Simulation summary

Task: estimate the r2SCAN+rVV10 result for tetragonal Cl₅Cs₂NbS (space group I4mm, No. 107).
Answer: occupied Cl 3p band center relative to the valence band maximum -1.81 eV

Q: What does r2SCAN+U+rVV10 give for monoclinic I₈Mn₂Pb (space group C2/m, No. 12)?
A: The occupied I 5p band center relative to the valence band maximum is -1.70 eV.

Q: What does r2SCAN+rVV10 give for hexagonal Ba₃Bi₃In (space group P6₃/m, No. 176)?
A: The occupied Bi 6s band center relative to the valence band maximum is -9.90 eV, the occupation n_6p per Bi atom is 4.5 and the occupied Bi 6p band center relative to the valence band maximum is -1.15 eV.

Task: estimate the r2SCAN+rVV10 result for monoclinic As₂Cs₂S₆U (space group C2/m, No. 12).
Answer: occupied As 4s band center relative to the valence band maximum -10.17 eV, occupation n_4p per As atom 2.9, occupation n_3p per S atom 4.5 and occupied S 3p band center relative to the valence band maximum -1.89 eV